DFT results

With hybrid DFT (HSE06), we obtain for the vacancy-Ga pair (V_O–Ga_Sn) in rutile tin dioxide [#136] (charge +2, spin 1/2, about Cs symmetry, nucleus: Sn with 6 O at 2.02 to 2.21 Å, 2.21 Å from the atom with the most spin) (remark: the isotropic part lacks core polarization) an isotropic ¹¹⁹Sn hyperfine coupling constant A_iso of 98.7 MHz and an anisotropic ¹¹⁹Sn hyperfine coupling constant b (A∥ = a + 2b) of 4.71 MHz.